Computed values

When Sr3Ge2B6O16 in #2 is calculated with Boltzmann equation in the hybrid HSE06, the wave-like tunneling fraction of κL at 300 K from the Boltzmann transport equation with HSE06 is 11.96 %, the anisotropy factor κ_lat(max)/κ_lat(min) at T = 300 K from the BTE with the HSE06 hybrid functional is 2.06, the lattice thermal conductivity along the least conductive direction at 300 K (BTE, HSE06) is 1.89 W/(m·K), the HSE06-BTE average phonon linewidth normalized by frequency at 300 K is 1.76 % and the Tr(κph)/3 at 300 K at the HSE06 level is 3.06 W/(m·K). When Ti3W2O12 in #60 is calculated with r2SCANh, the ΔEf is -2.74 eV atom⁻¹. When Bi2MgTe4 in R-3m is calculated with rev-vdW-DF2, the ΔEf is -0.40 eV atom⁻¹. In the lab, TlCuS2 (I-42d) shows a density of 6.32 g/cm³ (chalcopyrite). We ran r²SCAN on chalcopyrite TlCuS2 and found that its crystal density is 6.19 g cm⁻³, its formation energy ΔEcp relative to the most competing phases is 1 meV per atom, its crystal binding energy relative to isolated atoms is 3.29 eV atom⁻¹ and its N(EF) is 0.02 per eV per atom. We ran r²SCAN on WFe22B6 in F-43m and found that its shear modulus μ is 95 GPa and its E-modulus is 243 GPa. When ZrTiInN in P63mc is calculated with r²SCAN, the crystal density is 7.01 g cm⁻³, the formation energy ΔEcp relative to the most competing phases is 29 meV per atom, the crystal binding energy relative to isolated atoms is 5.58 eV atom⁻¹ and the N(EF) is 0.46 per eV per atom. Measurements on Pb3V2O8 (P21/c) find a formation enthalpy of -567.7 kcal/mol (powder, 298.15 K, from the elements, solution calorimetry). When Pb3V2O8 (lead(II) orthovanadate) in #166 is calculated with HSE06, the ΔEf is -1.88 eV atom⁻¹. We ran HSEsol on GaPSe2S2 in #16 and found that its calculated Eg (direct) is 2.90 eV, its crystal density is 3.11 g cm⁻³ and its formation energy ΔEcp relative to the most competing phases is 35 meV per atom. We ran r2SCAN with independent particles and HSE06's gap, where absorption reaches 1 per μm on Cu2BeSiTe4 in #82 (remark: by direct transitions alone, 0.46 eV above the indirect gap) and found that its absorption onset (α = 1 μm⁻¹) is 1.81 eV. When Th2Pd in #140 is calculated with r²SCAN, the crystal density is 11.86 g cm⁻³, the formation energy ΔEcp relative to the most competing phases is 1 meV per atom, the crystal binding energy relative to isolated atoms is 5.84 eV atom⁻¹ and the N(EF) is 0.97 per eV per atom. We ran r2SCAN+rVV10 on Na2Al2Te3S in #5 and found that its ΔEf is -0.95 eV atom⁻¹. When the (110) surface of Y3GaN in Pm-3m is calculated with r²SCAN, the WF is 2.69 eV. We ran r²SCAN on Li2Cd5O5 in #12 and found that its net magnetization is 0.00 μB/atom. When Nb13In3 in Fm-3 (spin-orbit: if heavy) is calculated with r²SCAN, the line resistivity at 8 nm linewidth and 300 K (square cross-section, r2SCAN with any spin-orbit coupling correction) is 156.0 μΩ cm. When AgS2 in #205 is calculated with HSE06, the net magnetization is 0.00 μB/atom. We ran r²SCAN on TaMnCo4 in #216 and found that its volume per atom is 12.3 Å3/atom. When Y2MnFeO6 in #14 is calculated with HSE06, the calculated bandgap is 1.70 eV. We ran r²SCAN on CuAgZn2 in #225 and found that its shear modulus μ is 25 GPa and its E-modulus is 69 GPa. We ran r²SCAN on Ac2Hg5 in #72 and found that its net magnetization is 0.00 μB/atom. When ZrWRe in #74 is calculated with Eliashberg theory (on r2SCAN's linear response, with PBEsol's spin-orbit correction), the electronic heat capacity coefficient calculated with r2SCAN, after any correction for spin-orbit interaction is 5.17 mJ/(mol K²), the anisotropic Eliashberg Tc with the r2SCAN functional (incl. SOC correction, if any) is 0.0 K, the EPC constant λ is 0.34, the superconducting critical temperature Tc (isotropic Migdal–Eliashberg, r2SCAN, with any spin–orbit coupling correction) is 0.0 K, the λ × mean-squared phonon energy from r2SCAN (SOC correction included, if any) is 116 meV² and the logarithmic average phonon frequency ω_log is 16.7 meV. We ran r²SCAN on the (221) surface of YB4 in P4/mbm and found that its E_surf is 1.98 J/m². When the (311) surface of Cd6PtO8 in Fm-3m is calculated with r²SCAN (remark: may be polar), the E_surf is 1.25 J/m². When Tm2CoIn8 in #123 is calculated with r²SCAN (remark: 4f moments left out; the magnetic order is undecided), the net magnetization is 0.00 μB/atom. We ran r²SCAN on CaIn10O16 in #160 and found that its phononic thermal conductivity κph parallel to the crystallographic a axis at 300 K from the BTE at the r2SCAN level is 5.88 W/(m·K), its b-axis κl at T = 300 K obtained by solving the BTE with the r²SCAN functional is 5.88 W/(m·K), its phonon thermal conductivity along the c axis at 300 K from r2SCAN Boltzmann transport calculations is 5.32 W/(m·K), its Λ50 at 300 K (phonon BTE, r2SCAN) is 55.1 nm, its direction-averaged phonon thermal conductivity of the isotopically pure crystal at 300 K from the Boltzmann transport equation with r2SCAN is 5.70 W/(m·K) and its four-phonon contribution to the total scattering rate of heat-carrying phonons at 300 K (BTE, r2SCAN) is 4.6 %.